When interstitial N in Hf3O3N2 in Cm, no. 8 is calculated with HSE06 hybrid DFT, the ε(3+/5+) − E_v is 0.91 eV, the E_c − ε(3+/5+) is 3.63 eV, the ε(1+/3+) − E_v is 1.26 eV, the E_c − ε(1+/3+) is 3.29 eV, the ε(0/1+) − E_v is 1.61 eV and the E_c − ε(0/1+) is 2.93 eV.

We ran HSE06 hybrid DFT on antisite P on the O sublattice in ZnLaPO in P4/nmm, no. 129 and found that its ε(1+/3+) − E_v is 0.66 eV, its E_c − ε(1+/3+) is 0.78 eV, its ε(1-/1+) − E_v is 1.06 eV and its E_c − ε(1-/1+) is 0.38 eV.

We ran HSE06 hybrid DFT on a vacant Mg site in Bi4Mg5Ba in P-3m1, no. 164 (Wyckoff position 1b at (0, 0, 0.5)) and found that its ε(1-/0) − E_v is 0.00 eV, its E_c − ε(1-/0) is 0.59 eV, its ε(2-/1-) − E_v is 0.03 eV and its E_c − ε(2-/1-) is 0.56 eV.

When Si-site Al in Rh2BaSi9 in C2/c, no. 15 (crystallographic site 8f, atomic coordinates (0.13, 0.46, 0.39)) is calculated with r2SCAN with HSE06 band edges, the ε(1-/0) − E_v is 0.00 eV and the E_c − ε(1-/0) is 0.34 eV.

We ran HSE06 hybrid DFT on Ga-site Ca neighboring a H interstitial defect in beta-gallia in C2/m, no. 12 and found that its ε(0/1+) − E_v is 0.48 eV and its E_c − ε(0/1+) is 3.71 eV.

We ran DD-RSH-CAM on a vacant O site in potassium metaperiodate in I41/a, no. 88 (remark: further charges may be stable) and found that its ε(0/1+) − E_v is 2.69 eV and its E_c − ε(0/1+) is 4.81 eV.

We ran HSE06 hybrid DFT on Cd vacancy in CdZnS2 in Pna21 and found that its ε(0/2+) − E_v is 0.79 eV, its E_c − ε(0/2+) is 1.89 eV, its ε(2-/0) − E_v is 1.07 eV and its E_c − ε(2-/0) is 1.62 eV.

We ran r2SCAN with HSE06 band edges on O vacancy in K6Si2O7 in P21/c (site 4e at 0.43 0.66 0.63) (remark: further charges may be stable) and found that its ε(0/2+) − E_v is 2.94 eV and its E_c − ε(0/2+) is 2.31 eV.

We ran HSE06 hybrid DFT on Al on Zn's site in BaZn(CO3)F2 in P63/m and found that its ε(0/1+) − E_v is 6.25 eV, its E_c − ε(0/1+) is 0.89 eV, its ε(1-/0) − E_v is 6.25 eV and its E_c − ε(1-/0) is 0.89 eV.

When Ta-site Ti in baddeleyite-type tantalum oxide nitride is calculated with r2SCAN with HSE06 band edges, the ε(2+/3+) − E_v is 0.69 eV and the E_c − ε(2+/3+) is 2.43 eV.

We ran DD-RSH-CAM on Te-site F in ordered ZnTe0.25Se0.75 in P-43m, no. 215 and found that its ε(1-/1+) − E_v is 2.03 eV and its E_c − ε(1-/1+) is 0.56 eV.

We ran r2SCAN with HSE06 band edges on Cd-site Li in CdCu2GeSe2S2 in Fmm2, no. 42 and found that its ε(1-/0) − E_v is 0.05 eV and its E_c − ε(1-/0) is 1.17 eV.

We ran r2SCAN+rVV10 with HSE06 band edges on a vacant Zn site in ordered Mg0.5Zn0.5Se in Cm, no. 8 (Wyckoff site 2a, x = 0.75, y = 0, z = 0.25) and found that its ε(2-/1-) − E_v is 1.60 eV and its E_c − ε(2-/1-) is 1.39 eV.

When interstitial As in ZrO2 in Pca21 is calculated with HSE06 hybrid DFT, the ε(3+/5+) − E_v is 2.34 eV, the E_c − ε(3+/5+) is 3.16 eV, the ε(1+/3+) − E_v is 3.01 eV, the E_c − ε(1+/3+) is 2.50 eV, the ε(3-/1+) − E_v is 3.80 eV and the E_c − ε(3-/1+) is 1.70 eV.

We ran DD-RSH-CAM on a H interstitial defect in X2-lutetium orthosilicate in C2/c, no. 15 and found that its ε(1-/1+) − E_v is 5.40 eV and its E_c − ε(1-/1+) is 2.63 eV.

When a vacant In site in In6Se7 in P21/m, no. 11 (2e site (0.47, 0.25, 0.77)) is calculated with HSE06 hybrid DFT, the ε(1-/0) − E_v is 0.00 eV and the E_c − ε(1-/0) is 0.31 eV.